First-principles data

When Ti on Hf's site in HfZrO4 (Pc) (polar orthorhombic phase, Hf and Zr in alternate (001) planes, charge +2, spin 1, about C1 symmetry, nucleus: Zr with 7 O at 2.10 to 2.23 Å, 2.19 Å from the atom with the most spin) is calculated with HSE06 (remark: hardly checked against measurements for such a metal; a lower, rearranged state exists; the isotropic part is numerically unsure by about 3 MHz; the isotropic part lacks core polarization), the principal ⁹¹Zr hyperfine value (smallest in size) is 5.65 MHz, the principal ⁹¹Zr hyperfine value (middle in size) is 6.08 MHz and the principal ⁹¹Zr hyperfine value (largest in size) is 6.67 MHz.
When a copper substitutional on zirconium in m-ZrO₂ (charge 0, spin 1/2, about C1 symmetry, nucleus: Zr with 7 O at 2.04 to 2.27 Å, 4.74 Å from the atom with the most spin) is calculated with HSE06 (remark: hardly checked against measurements for such a metal; the isotropic part is numerically unsure by about 3 MHz; the isotropic part lacks core polarization), the principal ⁹¹Zr hyperfine value (smallest in size) is -1.98 MHz, the principal ⁹¹Zr hyperfine value (middle in size) is -2.05 MHz and the principal ⁹¹Zr hyperfine value (largest in size) is -4.00 MHz.
We ran HSE06 on a silicon vacancy in zircon (ZrSiO₄) (charge -1, spin 1/2, about C1 symmetry, nucleus: Zr with 8 O at 1.95 to 2.37 Å, 4.3 Å from the atom with the most spin) (remark: the state is in doubt; the isotropic part is numerically unsure by about 3 MHz; the isotropic part lacks core polarization) and found that its principal ⁹¹Zr hyperfine value (smallest in size) is -2.89 MHz, its principal ⁹¹Zr hyperfine value (middle in size) is -3.02 MHz and its principal ⁹¹Zr hyperfine value (largest in size) is -4.62 MHz.